First-principles data

Task: estimate the hybrid DFT (HSE06) result for a La3AuS6(110) slab (P-1, no. 2) (film 14.2 angstroms in thickness).
Answer: average nearest-neighbour interatomic distance 2.582 Å, z_max − z_min of the slab's atomic positions 13.32 Å and minimum interatomic distance 2.349 Å

Q: What does hybrid DFT (HSE06) give for YAlSi (I41md, no. 109)?
A: The N(E) within ~0.2 eV of E_F is 0.092 states/eV per atom.

Q: What does DFT (r2SCAN) give for Zn4STe3 (R3m, no. 160)?
A: The calculated widest DOS gap near the Fermi level E_F is 0.927 eV and the calculated HOMO-LUMO gap is 0.927 eV.

Task: estimate the DFT-PBEsol result for La2STe2 (Cmc21, no. 36).
Answer: ΔE_f -1.8 eV per atom